cubic BAs (F4̄3m), Ti in an interstitial position, +1 charge state with 3 unpaired e⁻ | DFT-PBEsol | onsite force constant Φii of the titanium atom along any direction: 23.0 eV/Å²
4H-SiC, Ti in an interstitial position, 4H polytype, charge +2, 2 unpaired electrons | DFT-PBEsol (remark: from a small supercell, whose images affect the defect strongly; the force constants are rough) | on-site IFC of Ti (softest axis): 23.8 eV/Å² | intermediate principal on-site spring constant k_mid of titanium: 28.2 eV/Å² | on-site force constant of Ti along the stiffest direction: 28.2 eV/Å²